When the (010) surface of WIrRh (space group P21/m) (4.3 Å film) is calculated with HSE06 hybrid DFT, the workfunction is 5.09 eV.

When monoclinic Hf₃TiC₂N₂ (space group C2/m, No. 12) is calculated with r2SCAN meta-GGA, the unit-cell parameter a is 5.540 Å, the unit-cell parameter b is 3.199 Å and the unit cell dimension c is 20.90 Å.